First-principles data

Calculations on W on Hf's site in HfO2 (space group Pca21) (charge -3, spin 1/2, about C1 symmetry, nucleus: Hf with 7 O at 2.04 to 2.51 Å, 2.94 Å from the atom with the most spin) with hybrid DFT (HSE06) (remark: the electron may be partly the host's own) yield a net spin on the atom (in its Voronoi cell) of -0.019 electrons and a net d spin on the atom (in its PAW sphere) of -0.016 electrons.
Calculations on fluorine on the carbon site paired with arsenic on the silicon site (F_C–As_Si) in 4H-SiC (4H polytype, charge +1, spin 1/2, on the hexagonal site of Si and the quasi-cubic site of C, about C1 symmetry, nucleus: Si with 4 C at 1.88 to 1.90 Å, 2.96 Å from the atom with the most spin) with PBEsol on HSE06 geometries yield a net spin on the atom (in its Voronoi cell) of 0.026 electrons.